Simulation summary

PBEsol gives Zn2SSe in Cm (remark: without LO-TO splitting) a highest zone-center phonon of 308 cm⁻¹.
r²SCAN predicts that Mg3LuTi2N3O3 in C2/m has an elastic Debye temperature of 755.6 K.
PBEsol predicts that RuIrCo in P3m1 (remark: doubtful) has a magnetic moment of 0.50 μB per atom.
r²SCAN predicts that In2Ge in Fm-3m (remark: doubtful) has a density of states within about 0.2 eV of the Fermi level of 0.229 states/eV per atom and a mean Fermi velocity of 8.944 10⁵ m/s.